First-principles data

We ran r²SCAN+rVV10 on Tl2DyHoSe4 (space group P2/m) and found that its energy separation ΔE to the next valence band is 1.01 eV.

When GdMgAu (space group P-62m) is calculated with r2SCAN, the DOS at the Fermi level (SOC included) is 0.63 per eV per atom.

We ran HSE06 on CsPbPuS3 (space group P21/m) and found that its theoretical minimum direct band gap is 2.03 eV.

We ran r²SCAN+rVV10 on CdCN3H6Br3 (space group C2/c) and found that its electron density-of-states effective mass is 0.47 m0, its effective density of states in the conduction band at 300 K is 8.1e+18 per cm³, its energy separation between the two lowest conduction bands is 0.70 eV, its mh is 2.2 m0, its hole density-of-states effective mass is 7.1 m0 and its VB effective density of states at 300 K is 4.7e+20 per cm³.